Computed values

| Compound | Space group | Method | Elongation of the equilibrium crystal shape | Wulff shape flatness | Wulff area ratio A_{hkl}/A_total for the dominant form [%] | Area-weighted mean surface energy from the Wulff construction [J/m²] | 5 nm particle formation energy [eV atom⁻¹] | Sphericity of the Wulff shape |
|---|---|---|---|---|---|---|---|---|
| Nb5AlSn2 | I4/mcm | r²SCAN | 1 | 1.02 | 27 | 1.98 | -0.009 | 0.98 |
| NASICON-type AgZr2(PO4)3 | - | r2SCAN+rVV10 | 1 | 1.03 | 79 | 0.95 | -2.654 | 0.862 |